Computed values

compound, system, theory, remark, "adsorption energy, negative when adsorption is favourable [eV]"
tBuNH2 adsorbed on α-cristobalite SiO2(101) with 4.9 single silanols per nm², "coverage 0.61 per nm², intact", r²SCAN+rVV10, this method missed its lab check, -0.99
"BEt3 adsorbed on hydroxylated α-Al2O3(0001), with 15.3 bridging OH per nm²", "coverage 0.73 per nm², intact", rev-vdW-DF2//r²SCAN+rVV10, not checked against measurements, -0.65